Calculated properties

Crystal  Space group  Case  Functional  Surface energy [J/m2]
NiLiOS  P3m1  (11-20) slab, 7.5 Å thick  BLYP  0.68
HfBaCCl  R3m  (11-20) slab, 7.1 Å thick  PBE  0.63